Simulation summary

According to DFT-PBEsol, NiCu2SiS3Te [Cm] has a DOS near E_F (about ±0.2 eV) of 0.715 states/eV per atom, a spin polarization ratio near the Fermi energy of -6.43 % and a largest local spin magnetic moment μ_spin of 0.361 μB.
At the DFT (LDA) level, SnPd3 [Pmmn] shows a DOS near E_F (about ±0.2 eV) of 0.380 states/eV per atom.
According to rVV10, In3NiCo2 [C2/m] has a DOS near E_F (about ±0.2 eV) of 0.654 states/eV per atom.
According to DFT-r2SCAN, In2Al2As3Bi [R3m] has a DOS near E_F (about ±0.2 eV) of 0.083 states/eV per atom.
At the WC level, AgLa2Ba [P4mm] shows a DOS near E_F (about ±0.2 eV) of 1.169 states/eV per atom and a ⟨v_F⟩ of 3.019 10⁵ m/s.
According to SG4, Al2GaAs3 [Immm] has a DOS near E_F (about ±0.2 eV) of 0.461 states/eV per atom.
According to LDA+SOC, FeSc3O [Pm-3m] ((111) plane strained biaxially by -1.5%) has a DOS near E_F (about ±0.2 eV) of 1.176 states/eV per atom, a largest local spin magnetic moment μ_spin of 1.877 μB and a magnitude of the largest atomic orbital magnetic moment of 0.070 μB.
At the DFT-r2SCAN level, NiCoZn2 [C2/m] shows a DOS near E_F (about ±0.2 eV) of 0.536 states/eV per atom, a ⟨v_F⟩ of 4.152 10⁵ m/s, a spin polarization ratio near the Fermi energy of -43.10 % and a largest local spin magnetic moment μ_spin of 1.741 μB.
According to DFT-r2SCAN, AlCuTi [P63/mmc] has a DOS near E_F (about ±0.2 eV) of 0.891 states/eV per atom, a direction-averaged Drude plasma frequency of 3.932 eV, a basal-plane Drude plasma energy ħω_p of 2.794 eV, a c-axis unscreened plasma energy of 5.547 eV, a ρ × λ (directional average) of 9.437 10⁻¹⁶ Ω m² and an in-plane ρλ product of 18.66 10⁻¹⁶ Ω m².
According to optPBE-vdW, CuPd2Fe [P4/mmm] (-0.75% axial strain in the [001] direction) has a DOS near E_F (about ±0.2 eV) of 0.723 states/eV per atom, a ⟨v_F⟩ of 4.157 10⁵ m/s, a spin polarization ratio near the Fermi energy of -58.86 %, a largest local spin magnetic moment μ_spin of 3.018 μB, a ΔE vs. the undeformed cell of 0.163 meV atom⁻¹ and a uniaxial stress (tension positive) of -0.375 GPa.
At the DFT (LDA) level, BaAs2 [P21/m] (same cell size and shape as CaAs2) shows a DOS near E_F (about ±0.2 eV) of 0.174 states/eV per atom.
At the DFT-HSE06 level, Sc2AsO [R-3m] shows a DOS near E_F (about ±0.2 eV) of 0.343 states/eV per atom and a ⟨v_F⟩ of 5.462 10⁵ m/s.
At the DFT-HSE06 level, Cu2RhTi [I4/mmm] shows a DOS near E_F (about ±0.2 eV) of 0.308 states/eV per atom and a ⟨v_F⟩ of 5.082 10⁵ m/s.
According to DFT-HSE06, NbSnBa2O6 [Fm-3m] has a DOS near E_F (about ±0.2 eV) of 0.146 states/eV per atom.
According to rev-vdW-DF2, HfTe [P-6m2] (4 GPa) has a DOS near E_F (about ±0.2 eV) of 0.120 states/eV per atom.
According to DFT-PBEsol, InBNP [Pmc21] has a DOS near E_F (about ±0.2 eV) of 0.098 states/eV per atom.